Ag5CuSn2 (space group #25), +3% axial strain along [100] at fixed cross-section by DFT-PBE → electronic density of states near the Fermi level (within about 0.2 eV) 0.298 states/eV per atom, E(ε) − E(0) 5.432 meV/atom, stress along the uniaxial loading direction (positive for tension) 2.956 GPa
AgGaAsCl (space group #24) by rSCAN (remark: doubtful) → harmonic average of the effective mass of holes over crystal directions 0.460 m_e